Calculated properties

* Ca3IrSn3 [C2/m, No. 12], (001) slab, film 14.3 angstroms in thickness: HSE06 density of states within about 0.2 eV of the Fermi energy 0.471 states/eV per atom
* Bi2OS2 [Cmc2_1, No. 36], neutral vacant Bi site (VBi) (4-fold site), 30 atoms per supercell, pure elements as reference: mBEEF (remark: doubtful: it includes the strain energy of another functional's geometry) formation energy E_f 3.12 eV
* TiMoReS6, neutral Mo on the S site (MoS) (next to 2 Mo and 1 Ti) in a sheet, cell size N_atoms = 27: r2SCAN+SOC density of states within about 0.4 eV of the Fermi energy 0.205 states/eV per atom
* L10 NiFe [P4/mmm]: PBEsol+DMFT largest persistent d-electron local moment in the paramagnet 2.092 μB, largest instantaneous d-shell moment m_inst 2.507 μB
* Cu4Cd2Si2Te3Se5 [Cm]: PBEsol E_f -0.18 eV/atom
* MnCo4In [F-43m], neutral Co-on-Mn antisite, 24-atom cell: HSE06 density of states within about 0.4 eV of the Fermi energy 0.324 states/eV per atom, spin polarization around the Fermi energy -21.75 %, M_tot per cell 43.84 μB, maximum site-projected spin moment 4.146 μB
* CsKAgSb [Ama2], (110) surface, 5.1 Å film: r2SCAN+D3(BJ) specific surface energy 0.42 J/m2
* Rb2PBr5, (100) film, about 12 Å thick (on the ordered crystal's own axes): HSE06 electron affinity χ 3.19 eV
* Mn2CuAs2O8 [P-1], (001) surface, 6.2 Å film: r2SCAN specific surface energy 0.41 J/m2
* ordered NbAs0.375P0.625 [Amm2, No. 38], Si substitutional on P (SiP) (site 4 of 4), 1 in every 10 substituted: PBEsol calculated HOMO-LUMO gap 0.000 eV
* Hf2CrSi2 [P4/mbm], (100) surface, 9.6 Å film: HSE06 calculated bandgap 0.00 eV
* Li5PS [P4/mmm, No. 123]: AM05 calculated maximum bandgap in the neighbourhood of the Fermi energy 1.319 eV, calculated HOMO-LUMO gap 1.319 eV
* Be12Pd [I4/mmm], Ni substituting for Pd, 1 in 4: r2SCAN density of states within about 0.4 eV of the Fermi energy 0.158 states/eV per atom
* Ca3Sn [P6_3/mmc, No. 194]: PBEsol E_f -0.50 eV/atom
* ZrNiSi [I4/mmm, No. 139], (001) slab, film 19.4 angstroms in thickness: vdW-DF-C09 vacuum work function 2.56 eV
* YCoF5 [C2/c, No. 15], neutral Co on the Y site (CoY), 28 atoms per supercell, pure elements as reference: HSE06 (remark: doubtful: it includes the strain energy of another functional's geometry) formation energy E_f 9.08 eV